Relaxed structures from a DFT study of these cases:
- B on Si's site with added H near the interface of Si3N4 on Si(001)
- B on Si's site near the interface of Si3N4 on Si(001)

They can include metastable forms and reference structures, such as a clean host or a free molecule. Learned potentials proposed many of the starting structures, and made any amorphous part.

A periodic cell (BH18N72Si162, charge -1), relaxed in HSE06:
253
Lattice="11.5491 0 0 0 11.5491 0 0.5542 0.4135 28.1478" pbc="T T T"
N 6.869 3.532 0.038
Si 6.557 8.939 0.026
N 11.412 5.005 0.106
N 6.545 10.626 0.116
H 0.102 5.974 0.269
N 4.045 3.944 0.466
N 4.154 0.215 0.57
Si 9.707 0.447 0.804
Si 9.925 4.547 0.98
Si 9.716 8.469 0.96
Si 2.49 3.464 1.145
Si 5.645 3.803 1.218
Si 2.546 11.519 1.237
Si 2.824 7.724 1.36
Si 5.641 11.405 1.409
Si 5.219 7.831 1.561
Si 9.961 2.36 2.223
Si 2.131 5.661 2.363
Si 9.774 6.384 2.376
Si 5.891 5.806 2.525
Si 9.635 10.196 2.489
Si 5.988 1.913 2.579
Si 2.17 9.643 2.595
Si 2.268 1.807 2.707
Si 5.721 9.677 2.939
Si 8.032 2.158 3.735
Si 0.183 6.054 3.718
Si 0.198 2.146 3.796
Si 7.882 6.05 3.789
Si 0.1 9.879 3.786
Si 3.971 5.773 3.904
Si 7.831 9.845 3.968
Si 4.145 1.93 4.064
Si 3.847 9.738 4.236
Si 0.178 4.105 5.127
Si 7.93 4.075 5.133
Si 0.163 0.224 5.209
Si 7.895 0.269 5.242
Si 0.162 7.923 5.169
Si 4.047 3.926 5.317
Si 3.951 7.702 5.337
Si 7.859 7.885 5.267
Si 4.006 0.126 5.51
Si 9.826 4.055 6.542
Si 9.808 0.182 6.623
Si 2.061 4.029 6.58
Si 6.02 4.029 6.579
Si 2.021 7.847 6.637
Si 5.933 7.839 6.623
Si 9.808 7.859 6.601
Si 2.011 0.205 6.705
Si 6.013 0.188 6.703
Si 9.809 2.149 7.946
Si 5.974 2.147 8.004
Si 2.039 2.154 8.008
Si 2.052 5.928 7.982
Si 5.966 5.928 7.982
Si 9.809 5.934 7.981
Si 2.066 9.773 7.997
Si 5.97 9.76 7.998
Si 9.804 9.784 7.995
Si 7.904 2.149 9.346
Si 4.006 2.154 9.323
Si 4.007 5.95 9.309
Si 4.017 9.784 9.33
Si 11.687 2.15 9.376
Si 7.873 5.93 9.356
Si 11.72 5.916 9.378
Si 7.871 9.759 9.381
Si 11.724 9.765 9.392
Si 4.014 0.189 10.633
Si 7.86 0.204 10.661
Si 11.74 0.197 10.682
Si 3.996 4.068 10.714
Si 4.012 7.848 10.711
Si 7.852 4.043 10.771
Si 11.735 4.04 10.794
Si 7.865 7.822 10.758
Si 11.727 7.821 10.764
Si 2.129 0.264 12.034
Si 5.917 0.283 12.004
Si 9.795 11.685 11.986
Si 5.882 4.025 12.118
Si 9.794 4.064 12.113
Si 2.117 7.835 12.134
Si 5.913 7.832 12.115
Si 9.793 7.787 12.123
Si 2.135 4.024 12.163
Si 9.802 2.06 13.3
Si 2.084 9.865 13.335
Si 5.96 9.879 13.285
Si 9.792 9.765 13.365
Si 2.35 2.107 13.536
Si 5.667 2.127 13.508
Si 2.144 5.927 13.595
Si 5.871 5.909 13.558
Si 9.798 5.919 13.607
Si 7.793 2.025 14.518
Si 11.783 2.025 14.583
Si 4.042 10.057 14.598
Si 7.852 9.751 14.681
Si 11.712 9.788 14.713
B 4.014 2.148 14.809
Si 7.8 5.845 14.926
Si 11.768 5.923 14.987
Si 4.021 5.874 15.099
Si 4.11 8.201 15.942
Si 7.84 11.735 15.928
Si 4.003 0.464 16.005
Si 11.65 11.736 16.019
Si 7.865 3.733 16.079
Si 11.722 3.784 16.095
Si 7.764 7.876 16.145
Si 11.842 7.984 16.239
Si 3.997 3.586 16.364
H 9.618 9.81 17.126
Si 9.687 0.683 17.268
Si 9.8 3.151 17.268
Si 9.742 8.318 17.294
Si 5.977 11.728 17.343
Si 2.024 0.254 17.366
Si 5.877 8.537 17.439
Si 2.369 8.684 17.379
Si 6.147 3.198 17.615
Si 1.839 3.292 17.699
N 6.008 10.151 18.13
N 2.142 10.257 18.232
N 6.271 1.544 18.45
N 1.633 1.636 18.468
N 2.776 7.437 18.537
N 5.65 7.396 18.736
H 6.378 6.692 18.788
N 9.813 3.99 18.862
N 6.644 4.323 18.924
N 1.357 4.512 18.924
H 11.588 7.194 18.879
H 6.734 10.129 18.852
N 4.026 5.102 19.429
Si 4.18 6.833 19.395
N 11.156 9.888 19.414
Si 9.952 11.154 19.375
Si 1.362 7.338 19.52
Si 8.226 4.061 19.646
Si 9.846 8.716 19.601
Si 11.345 4.238 19.735
Si 1.272 10.154 19.758
Si 0.799 1.364 20.022
N 8.783 10.075 20.114
N 10.692 0.859 20.216
Si 6.417 1.695 20.196
Si 5.376 4.301 20.171
Si 2.478 4.896 20.243
H 10.072 1.641 20.394
N 1.645 8.736 20.532
N 7.827 2.625 20.601
N 0.515 2.919 20.643
N 5.111 2.709 20.698
N 1.747 6.334 20.8
N 1.616 11.535 20.787
H 4.008 10.232 20.882
N 9.319 7.765 20.98
H 6.156 8.69 21.016
N 8.399 5.05 21.064
N 4.158 7.169 21.176
N 10.958 5.058 21.251
N 6.004 0.574 21.501
Si 2.581 7.72 21.513
H 6.525 5.787 21.588
Si 8.374 9.223 21.582
N 5.787 5.1 21.652
Si 9.605 6.147 21.664
N 6.646 9.24 21.718
N 3.093 4.379 21.801
N 4.005 10.404 21.887
Si 11.256 3.482 22.023
Si 8.311 3.592 21.971
Si 4.896 1.798 22.148
Si 4.288 5.699 22.192
Si 2.663 11.479 22.212
Si 5.719 10.585 22.28
N 3.182 1.578 22.357
N 9.791 2.771 22.362
H 11.602 8.726 22.451
Si 2.511 3.11 22.818
H 11.024 11.577 22.802
N 11.315 7.958 23.044
N 2.414 8.08 23.102
N 0.828 3.049 23.204
N 8.98 9.543 23.221
N 9.286 6.419 23.403
N 8.009 3.809 23.687
N 5.446 2.027 23.814
Si 9.822 8.084 23.811
N 2.097 10.847 23.79
N 10.894 11.532 23.811
N 8.231 0.945 23.863
Si 9.117 2.415 23.885
N 4.225 5.939 23.904
Si 1.114 7.429 23.927
N 6.067 10.819 23.996
N 1.371 5.79 24.102
H 4.429 7.93 24.236
Si 9.234 11.079 24.175
Si 2.667 9.258 24.295
Si 6.595 0.878 24.44
N 3.084 3.52 24.366
H 0.612 5.276 24.535
Si 8.398 5.323 24.463
Si 2.838 5.194 24.739
N 4.298 8.831 24.684
Si 11.998 2.751 24.828
Si 0.804 11.546 24.764
N 7.045 6.285 24.885
Si 5.494 5.632 25.009
N 10.29 2.525 25.052
Si 4.467 2.784 25.061
N 1.406 8.446 25.311
Si 5.562 9.77 25.276
N 1.299 1.488 25.529
N 10.1 8.401 25.539
N 5.232 4.132 25.784
N 11.954 4.083 25.902
N 8.807 10.83 25.851
N 9.118 4.886 26.003
N 11.894 10.721 26.139
N 6.579 0.999 26.186
Si 10.312 3.724 26.24
Si 11.662 9.046 26.244
N 3.93 1.719 26.31
N 6.985 8.83 26.277
Si 8.822 9.219 26.346
Si 6.772 7.064 26.436
N 2.82 5.329 26.483
N 4.76 10.569 26.52
N 5.196 6.509 26.558
Si 2.313 1.712 26.937
Si 5.043 0.623 26.998
H 4.037 10.031 26.974
Si 8.001 11.927 27.031
Si 4.445 5.053 27.065
Si 1.426 4.564 27.16
H 10.245 3.24 27.62
Si 8.588 5.08 27.673
N 7.79 6.578 27.687
Si 11.994 11.076 27.818
N 9.03 1.31 27.907
N 2.075 3.176 27.938
N 11.596 9.255 28.012
N 2.034 11.883 27.996
H 7.76 2.978 28.133
H 8.384 7.311 28.062
H 2.997 8.32 28.078
N 8.841 8.993 28.055

A periodic cell (BH18N72Si162, net moment 1 μB), relaxed in HSE06:
253
Lattice="11.5491 0 0 0 11.5491 0 0.5542 0.4135 28.1478" pbc="T T T"
N 6.871 3.531 0.041
Si 6.557 8.939 0.026
N 11.417 5.003 0.113
N 6.548 10.627 0.12
H 0.095 5.978 0.257
N 4.045 3.943 0.468
N 4.154 0.214 0.573
Si 9.708 0.445 0.803
Si 9.927 4.546 0.979
Si 9.716 8.469 0.958
Si 2.491 3.46 1.144
Si 5.646 3.802 1.218
Si 2.547 11.519 1.237
Si 2.823 7.723 1.363
Si 5.642 11.404 1.41
Si 5.219 7.832 1.562
Si 9.962 2.36 2.225
Si 2.131 5.66 2.366
Si 9.774 6.384 2.379
Si 5.89 5.806 2.526
Si 9.635 10.194 2.492
Si 5.989 1.913 2.581
Si 2.168 9.641 2.599
Si 2.269 1.807 2.711
Si 5.721 9.675 2.942
Si 8.033 2.157 3.736
Si 0.183 6.052 3.719
Si 0.2 2.146 3.797
Si 7.882 6.05 3.789
Si 0.098 9.878 3.787
Si 3.971 5.771 3.907
Si 7.83 9.845 3.97
Si 4.147 1.929 4.066
Si 3.845 9.739 4.239
Si 0.178 4.105 5.13
Si 7.931 4.075 5.135
Si 0.162 0.224 5.21
Si 7.895 0.269 5.242
Si 0.161 7.923 5.172
Si 4.048 3.925 5.322
Si 3.953 7.699 5.341
Si 7.859 7.884 5.269
Si 4.006 0.125 5.513
Si 9.826 4.055 6.543
Si 9.808 0.183 6.622
Si 2.062 4.029 6.583
Si 6.022 4.028 6.581
Si 2.019 7.85 6.639
Si 5.934 7.839 6.626
Si 9.807 7.86 6.602
Si 2.01 0.206 6.705
Si 6.014 0.188 6.702
Si 9.808 2.148 7.947
Si 5.974 2.144 8.004
Si 2.038 2.153 8.01
Si 2.053 5.929 7.984
Si 5.966 5.926 7.985
Si 9.809 5.935 7.983
Si 2.066 9.777 7.998
Si 5.971 9.762 7.999
Si 9.804 9.787 7.995
Si 7.904 2.149 9.346
Si 4.006 2.155 9.321
Si 4.007 5.952 9.309
Si 4.018 9.784 9.328
Si 11.685 2.152 9.375
Si 7.875 5.93 9.357
Si 11.717 5.919 9.379
Si 7.873 9.759 9.381
Si 11.722 9.766 9.391
Si 4.014 0.189 10.629
Si 7.858 0.204 10.661
Si 11.741 0.2 10.681
Si 3.995 4.067 10.71
Si 4.012 7.85 10.707
Si 7.849 4.039 10.77
Si 11.735 4.04 10.793
Si 7.866 7.823 10.757
Si 11.728 7.827 10.764
Si 2.13 0.264 12.031
Si 5.914 0.282 12.001
Si 9.795 11.685 11.985
Si 5.88 4.028 12.114
Si 9.792 4.069 12.113
Si 2.12 7.834 12.131
Si 5.913 7.83 12.109
Si 9.794 7.787 12.123
Si 2.135 4.029 12.158
Si 9.799 2.062 13.297
Si 2.084 9.866 13.329
Si 5.961 9.874 13.276
Si 9.794 9.769 13.362
Si 2.35 2.112 13.525
Si 5.661 2.125 13.499
Si 2.144 5.929 13.59
Si 5.87 5.91 13.553
Si 9.798 5.922 13.605
Si 7.783 2.03 14.518
Si 11.788 2.03 14.58
Si 4.045 10.052 14.593
Si 7.849 9.748 14.678
Si 11.718 9.784 14.713
B 4.01 2.152 14.811
Si 7.798 5.848 14.923
Si 11.77 5.923 14.984
Si 4.02 5.874 15.093
Si 4.11 8.195 15.937
Si 7.848 11.733 15.915
Si 4.005 0.464 15.984
Si 11.643 11.739 16.005
Si 7.865 3.739 16.076
Si 11.72 3.789 16.091
Si 7.769 7.876 16.141
Si 11.84 7.982 16.237
Si 3.996 3.594 16.361
H 9.613 9.811 17.116
Si 9.688 0.685 17.27
Si 9.8 3.156 17.268
Si 9.743 8.321 17.297
Si 5.977 11.73 17.348
Si 2.027 0.255 17.37
Si 5.878 8.534 17.436
Si 2.372 8.682 17.377
Si 6.147 3.202 17.618
Si 1.838 3.296 17.701
N 6.008 10.152 18.117
N 2.135 10.258 18.222
N 6.27 1.544 18.445
N 1.63 1.635 18.457
N 2.777 7.437 18.531
N 5.649 7.4 18.732
H 6.388 6.708 18.806
N 9.812 3.991 18.858
N 6.643 4.322 18.922
N 1.356 4.512 18.92
H 11.592 7.196 18.871
H 6.689 10.127 18.881
N 4.025 5.1 19.424
Si 4.18 6.832 19.396
N 11.156 9.889 19.41
Si 9.951 11.152 19.38
Si 1.365 7.337 19.518
Si 8.227 4.062 19.647
Si 9.844 8.716 19.605
Si 11.345 4.239 19.736
Si 1.27 10.155 19.76
Si 0.8 1.365 20.025
N 8.783 10.077 20.115
N 10.693 0.864 20.205
Si 6.419 1.694 20.201
Si 5.375 4.3 20.172
Si 2.48 4.895 20.244
H 10.073 1.642 20.399
N 1.65 8.737 20.526
N 7.83 2.624 20.597
N 0.518 2.92 20.642
N 5.111 2.706 20.695
N 1.748 6.334 20.797
N 1.618 11.537 20.782
H 4.009 10.235 20.882
N 9.316 7.764 20.977
H 6.145 8.667 21.042
N 8.401 5.049 21.063
N 10.958 5.057 21.25
N 4.159 7.169 21.173
N 6.004 0.571 21.5
Si 2.582 7.721 21.513
N 5.787 5.1 21.65
H 6.528 5.784 21.589
Si 8.372 9.222 21.586
Si 9.605 6.147 21.666
N 6.645 9.239 21.719
N 3.095 4.378 21.799
N 4.005 10.404 21.887
Si 11.258 3.481 22.025
Si 8.314 3.59 21.972
Si 4.896 1.797 22.149
Si 4.289 5.699 22.195
Si 2.665 11.479 22.215
Si 5.718 10.583 22.284
N 3.181 1.579 22.354
N 9.793 2.767 22.36
H 11.603 8.737 22.467
Si 2.512 3.11 22.82
H 11.025 11.574 22.805
N 11.314 7.955 23.041
N 2.413 8.08 23.101
N 0.829 3.047 23.204
N 8.981 9.542 23.221
N 9.286 6.418 23.402
N 8.011 3.808 23.686
N 5.446 2.026 23.813
Si 9.823 8.082 23.814
N 2.096 10.847 23.79
N 10.894 11.531 23.813
N 8.232 0.944 23.863
Si 9.119 2.413 23.885
N 4.226 5.939 23.905
Si 1.114 7.427 23.927
N 6.067 10.819 23.998
N 1.372 5.788 24.1
H 4.427 7.927 24.242
Si 9.234 11.079 24.177
Si 2.667 9.257 24.295
Si 6.596 0.878 24.442
N 3.085 3.519 24.366
H 0.612 5.275 24.533
Si 8.398 5.322 24.464
Si 2.839 5.194 24.741
N 4.298 8.832 24.683
Si 11.999 2.75 24.829
Si 0.805 11.545 24.766
N 7.046 6.286 24.886
Si 5.495 5.632 25.011
N 10.291 2.525 25.052
Si 4.468 2.784 25.062
N 1.405 8.445 25.309
Si 5.561 9.769 25.278
N 1.3 1.488 25.53
N 10.1 8.4 25.541
N 5.234 4.132 25.784
N 11.954 4.083 25.904
N 8.808 10.831 25.853
N 9.118 4.886 26.003
N 11.896 10.72 26.141
N 6.58 0.999 26.187
Si 10.311 3.724 26.24
Si 11.663 9.044 26.244
N 3.931 1.719 26.312
N 6.985 8.83 26.28
Si 8.822 9.219 26.347
Si 6.773 7.063 26.437
N 2.82 5.327 26.485
N 4.761 10.568 26.523
N 5.196 6.508 26.559
Si 2.314 1.711 26.938
Si 5.043 0.622 26.999
H 4.035 10.032 26.975
Si 8.002 11.927 27.032
Si 4.446 5.053 27.065
Si 1.427 4.564 27.161
H 10.242 3.243 27.622
Si 8.588 5.081 27.673
N 7.789 6.578 27.69
Si 11.996 11.073 27.819
N 9.031 1.31 27.911
N 2.075 3.175 27.94
N 11.597 9.252 28.014
N 2.034 11.883 28
H 7.761 2.977 28.134
H 8.385 7.31 28.063
H 2.992 8.316 28.082
N 8.841 8.993 28.057

A periodic cell (BH19N72Si162, charge -2), relaxed in r2SCAN:
254
Lattice="11.5491 0 0 0 11.5491 0 0.5542 0.4135 28.1478" pbc="T T T"
N 6.864 3.534 0.026
Si 6.565 8.947 0.035
N 11.403 5.029 0.084
N 6.561 10.636 0.118
H 0.121 5.987 0.278
N 4.039 3.939 0.459
N 4.161 0.219 0.569
Si 9.716 0.457 0.796
Si 9.924 4.562 0.975
Si 9.721 8.468 0.967
Si 2.481 3.465 1.141
Si 5.642 3.805 1.212
Si 2.551 11.522 1.237
Si 2.821 7.733 1.336
Si 5.652 11.415 1.409
Si 5.217 7.839 1.548
Si 9.968 2.373 2.217
Si 2.129 5.672 2.353
Si 9.773 6.392 2.377
Si 5.888 5.813 2.515
Si 9.636 10.205 2.484
Si 5.993 1.923 2.576
Si 2.168 9.646 2.586
Si 2.27 1.813 2.703
Si 5.724 9.683 2.933
Si 8.037 2.171 3.729
Si 0.186 6.065 3.712
Si 0.203 2.159 3.79
Si 7.878 6.058 3.781
Si 0.101 9.89 3.78
Si 3.97 5.782 3.898
Si 7.832 9.854 3.963
Si 4.147 1.94 4.057
Si 3.849 9.743 4.228
Si 0.185 4.117 5.122
Si 7.933 4.086 5.129
Si 0.169 0.238 5.201
Si 7.897 0.281 5.234
Si 0.166 7.933 5.163
Si 4.05 3.936 5.311
Si 3.953 7.711 5.335
Si 7.861 7.893 5.26
Si 4.009 0.135 5.5
Si 9.832 4.07 6.534
Si 9.815 0.2 6.609
Si 2.066 4.041 6.578
Si 6.022 4.04 6.575
Si 5.937 7.848 6.618
Si 2.024 7.858 6.633
Si 9.812 7.868 6.59
Si 2.017 0.218 6.697
Si 6.016 0.202 6.694
Si 9.816 2.165 7.939
Si 2.045 2.165 8.005
Si 5.979 2.159 8
Si 2.058 5.94 7.98
Si 5.971 5.939 7.979
Si 9.817 5.947 7.976
Si 2.072 9.787 7.989
Si 5.976 9.774 7.987
Si 9.813 9.8 7.969
Si 4.012 2.169 9.322
Si 7.912 2.167 9.34
Si 7.881 5.944 9.35
Si 4.013 5.963 9.309
Si 4.025 9.8 9.32
Si 11.693 2.165 9.373
Si 11.725 5.928 9.377
Si 7.889 9.781 9.354
Si 11.724 9.777 9.373
Si 4.018 0.2 10.627
Si 7.87 0.217 10.648
Si 11.735 0.202 10.666
Si 4.003 4.082 10.717
Si 4.02 7.868 10.703
Si 7.887 7.853 10.728
Si 7.861 4.059 10.769
Si 11.748 4.054 10.798
Si 11.737 7.841 10.752
Si 2.12 0.27 12.015
Si 5.929 0.304 11.989
Si 9.799 11.7 11.983
Si 5.893 4.052 12.118
Si 9.804 4.074 12.115
Si 2.122 7.848 12.126
Si 9.803 7.799 12.107
Si 5.943 7.873 12.077
Si 2.147 4.043 12.175
Si 9.806 2.07 13.309
Si 2.092 9.879 13.328
Si 5.963 9.905 13.278
Si 9.798 9.773 13.356
Si 2.349 2.102 13.518
Si 5.682 2.137 13.5
Si 5.917 5.973 13.516
Si 9.818 5.938 13.6
Si 2.174 5.952 13.603
Si 7.796 2.043 14.529
Si 11.789 2.029 14.588
Si 4.046 10.096 14.601
Si 7.858 9.764 14.672
Si 11.717 9.796 14.708
B 4.026 2.115 14.759
Si 7.821 5.849 14.909
Si 11.783 5.918 14.985
Si 4.092 5.957 15.046
H 2.365 4.124 15.411
Si 4.132 8.238 15.926
Si 7.837 11.74 15.928
Si 4.006 0.489 16.013
Si 11.642 11.737 16.022
Si 3.72 3.67 16.139
Si 7.836 3.755 16.089
Si 11.738 3.785 16.101
Si 7.766 7.877 16.129
Si 11.846 7.982 16.226
H 9.612 9.793 17.142
Si 9.785 3.177 17.245
Si 9.677 0.702 17.276
Si 9.742 8.301 17.284
Si 5.888 8.538 17.439
Si 2.378 8.674 17.372
Si 5.98 11.728 17.356
Si 2.011 11.794 17.379
Si 6.06 3.218 17.593
Si 1.804 3.244 17.732
N 6.01 10.144 18.146
N 2.14 10.243 18.241
N 6.298 1.515 18.467
N 1.581 1.587 18.512
N 2.777 7.428 18.538
H 6.364 6.644 18.737
N 5.661 7.38 18.728
N 9.804 3.994 18.866
N 6.647 4.332 18.931
N 1.341 4.498 18.948
H 11.586 7.176 18.895
H 6.74 10.127 18.867
N 4.023 5.097 19.44
Si 4.187 6.824 19.386
N 11.139 9.889 19.425
Si 9.923 11.153 19.382
Si 1.362 7.326 19.523
Si 8.218 4.059 19.643
Si 9.834 8.705 19.591
Si 11.331 4.228 19.743
Si 1.258 10.144 19.763
Si 0.752 1.335 20.057
N 8.751 10.058 20.103
Si 6.426 1.671 20.191
Si 5.38 4.289 20.159
Si 2.474 4.887 20.245
N 10.643 0.829 20.286
H 10.024 1.617 20.445
N 1.637 8.729 20.538
N 7.825 2.616 20.612
N 5.112 2.694 20.691
N 0.482 2.898 20.657
N 1.751 6.329 20.809
N 1.586 11.513 20.819
H 4.001 10.216 20.877
N 9.316 7.755 20.981
H 6.142 8.668 21.018
N 8.394 5.046 21.073
N 4.166 7.169 21.177
N 10.958 5.058 21.265
N 6.004 0.557 21.509
Si 2.586 7.718 21.513
H 6.517 5.777 21.587
Si 8.36 9.209 21.575
N 5.785 5.081 21.66
Si 9.6 6.138 21.662
N 6.632 9.211 21.73
N 3.084 4.369 21.809
N 3.996 10.385 21.885
Si 11.247 3.481 22.033
Si 8.295 3.589 21.976
Si 4.894 1.791 22.138
Si 4.29 5.692 22.189
Si 2.657 11.465 22.216
Si 5.711 10.569 22.277
N 3.178 1.565 22.363
N 9.78 2.78 22.384
H 11.599 8.734 22.438
Si 2.506 3.098 22.821
H 11.03 11.57 22.793
N 11.316 7.976 23.049
N 2.418 8.076 23.105
N 0.821 3.034 23.213
N 8.969 9.537 23.221
N 9.293 6.414 23.408
N 7.986 3.808 23.702
N 5.444 2.027 23.811
Si 9.821 8.082 23.812
N 2.109 10.835 23.809
N 10.899 11.52 23.805
N 8.226 0.94 23.856
Si 9.101 2.417 23.895
N 4.221 5.939 23.904
Si 1.112 7.428 23.921
N 6.058 10.815 23.997
N 1.36 5.785 24.086
H 4.446 7.922 24.224
Si 9.234 11.076 24.165
Si 2.676 9.243 24.305
Si 6.59 0.876 24.431
N 3.081 3.519 24.368
H 0.593 5.268 24.502
Si 8.393 5.325 24.462
Si 2.829 5.195 24.729
N 4.307 8.813 24.692
Si 11.982 2.737 24.831
Si 0.807 11.534 24.765
N 7.044 6.297 24.88
Si 5.495 5.633 25.004
N 10.274 2.506 25.069
Si 4.468 2.79 25.056
N 1.414 8.426 25.323
Si 5.561 9.766 25.277
N 1.292 1.482 25.532
N 10.103 8.391 25.545
N 5.241 4.133 25.784
N 8.817 10.832 25.849
N 11.945 4.077 25.898
N 9.115 4.886 26.003
N 11.895 10.709 26.141
N 6.581 1.001 26.181
Si 10.304 3.721 26.241
N 3.929 1.727 26.309
N 6.988 8.835 26.279
Si 11.67 9.03 26.252
Si 8.827 9.219 26.346
Si 6.77 7.07 26.434
N 2.816 5.332 26.476
N 4.756 10.573 26.518
N 5.194 6.514 26.562
Si 2.309 1.714 26.933
Si 5.041 0.629 26.994
H 4.041 10.032 26.986
Si 8.007 11.933 27.022
Si 1.418 4.573 27.15
Si 4.443 5.058 27.06
H 10.253 3.26 27.627
Si 8.588 5.085 27.672
N 7.791 6.582 27.683
Si 12.002 11.073 27.818
N 9.038 1.323 27.895
N 2.061 3.18 27.933
N 11.607 9.244 28.023
N 2.042 11.881 27.992
H 7.755 2.979 28.12
H 8.385 7.313 28.065
H 2.991 8.332 28.053
N 8.848 8.998 28.058
